Computed values

formula  space group  system  functional  result
TiRu₄BeSi₂ (titanium ruthenium beryllium silicide)  I4₁/amd  (110) slab  r²SCAN  specific surface energy 2.54 J/m²
Ta₅Ru₃ intermetallic  R3̄m  -  r²SCAN  magnetization M 0.00 μB/atom
YPt2CdBi2  I-42d  -  r2SCAN+rVV10  volume 24.1 Å^3/atom
Ba₂AuP (barium gold phosphide)  I4₁/amd  -  Boltzmann equation in r2SCAN+rVV10  r2SCAN BTE coherent share of κ_lat at 300 K 7.71 %; anisotropy factor κ_lat(max)/κ_lat(min) at T = 300 K from the BTE with the r2SCAN meta-GGA 2.01; lowest principal lattice thermal conductivity at 300 K from the phonon Boltzmann equation with r2SCAN force constants 0.96 W/m-K; mean relative phonon linewidth at 300 K (BTE, r2SCAN) 3.64 %; average lattice thermal conductivity at 300 K from the Boltzmann transport equation with r2SCAN 1.61 W/m-K